When the (001) surface of LaCrS3 (Pnma) (13.0 Å film) is calculated with DFT-PBEsol, the surface formation energy is 0.9 J m-2.

When the (100) surface of Fe4Co3Pd (I4/mmm) (7.7 Å film) is calculated with PET-OMat-S (machine-learned potential), the surface formation energy is 2.1 J m-2.

When La₂Ag₂SiSn (11-20) (P3m1) (t_film = 9.3 Å) is calculated with PET-OMAD-S (machine-learned potential), the surface formation energy is 1.0 J m-2.

When BiKO₂ (1 0 0) (C2/c) (t_film = 6.4 Å) is calculated with DFT (LDA), the surface formation energy is 0.7 J m-2.

When Hf₂CSe MAX phase (11-20) (t_film = 8.5 Å) is calculated with DFT-PBEsol, the surface formation energy is 2.4 J m-2.

We ran DFT (LDA) on PtBaTe (11-20) (P6₃/mmc) (t_film = 9.2 Å) (remark: doubtful: it includes the strain energy of another functional's geometry) and found that its surface formation energy is 0.7 J m-2.

When Ga₄HgSb₄Te (11-20) (R3m) (t_film = 6.5 Å) is calculated with optPBE-vdW (remark: doubtful: it includes the strain energy of another functional's geometry), the surface formation energy is 0.5 J m-2.

We ran MACE-MPA-0 (machine-learned potential) on AlIn₂P₃ (1 1 0) (Cmc2₁) (t_film = 8.0 Å) and found that its surface formation energy is 0.6 J m-2.

When In₄ScY₃ (1 1 0) (P4/mmm) (t_film = 5.1 Å) is calculated with MACE-MPA-0 (machine-learned potential), the surface formation energy is 0.9 J m-2.

When PtZr₂Mg (1 1 0) (P4mm) (t_film = 4.7 Å) is calculated with DFT-r2SCAN, the surface formation energy is 1.5 J m-2.

When BiCuSr (11-20) (P6₃/mmc) (t_film = 9.2 Å) is calculated with DFT-r2SCAN, the surface formation energy is 0.7 J m-2.

When In₂Pd₈La (0 1 0) (P-1) (t_film = 6.2 Å) is calculated with r2SCAN+SOC (remark: doubtful: it includes the strain energy of another functional's geometry), the surface formation energy is 1.3 J m-2.